1. substitutional Sn on the Hf site in amorphous Hf$_{41}$Si$_{11}$N$_{48}$, arithmetic mean over sites: RPBE on r²SCAN geometries (remark: not checked against measurements; a learned potential made the glass; other atoms move most in some hops; some hops end in hardly any well; some hops differ from the host atom's; sites were chosen for an easy hop of the host's atom) activation energy of the vacancy hop relative to Hf's own (barrier difference less binding) -1.13 eV
2. a-HfO$_2$ with F coverage of 6.7 nm⁻², As atom (bonded to 3 H, and to Hf of the surface) of intact adsorbed AsH3, coverage 0.84 × 10¹⁴ cm⁻²: r²SCAN ΔSCF on r²SCAN+rVV10 geometries (remark: not checked against measurements; one small patch, and a learned potential made the glass; the surface is metastable, as it has a lower form; a bond of the surface opens) core-level As 3d5/2 binding-energy shift (relative to As bonded to 3 H in gaseous AsH3) 0.10 eV, initial-state part of the As 3d5/2 shift (relative to As bonded to 3 H in gaseous AsH3) 1.42 eV, final-state (screening) part of the As 3d5/2 shift (relative to As bonded to 3 H in gaseous AsH3) -1.32 eV